Computed values

BaPd2P3 (P21/c) by r²SCAN → E_f -0.86 eV per atom
B4Ir4Tb (P4_2/n) by r²SCAN → E_f -0.63 eV per atom
Mg3S4Sc (I4/mmm) by r²SCAN → E_f -1.70 eV per atom
Bi2Zr5 (C2/c) by r²SCAN → E_f -0.27 eV per atom
Co5Cr3O16 (Cm) by r2SCAN+U → E_f -1.23 eV per atom
BaLa2MgO5 (Immm) by r²SCAN → E_f -3.31 eV per atom
Cl6Cs2P (Fm-3m) by r2SCAN+rVV10 → E_f -1.53 eV per atom
TlVO2(SO4)·3H2O (P2_1) by r²SCAN → E_f -1.43 eV per atom
Hf6Zr3O (Cmc21) by r²SCAN → E_f -0.60 eV per atom
V7Ru6B8 (P6/m) by r²SCAN → E_f -0.66 eV per atom
Br6H2Mo (P-1) by r2SCAN+U+rVV10 → E_f -0.45 eV per atom
MgPdPt4 (P2_1/m) by r²SCAN → E_f -0.39 eV per atom
CuO12P3V2 (C2) by r2SCAN+U → E_f -2.31 eV per atom
GeHfPt (Pnma) by r²SCAN → E_f -0.96 eV per atom
AgF6PSe3 (C2/m) by r2SCAN+rVV10 → E_f -1.84 eV per atom
AgBi2Ni (P-3m1) by r²SCAN → E_f 0.05 eV per atom